Simulation summary

Th2Pt2Au2InSn (space group No. 164); DFT (PBEsol); average volume per atom: 21.8 A^3/atom
Sc4GeS3 (space group No. 139); r2SCAN meta-GGA; average volume per atom: 18.6 A^3/atom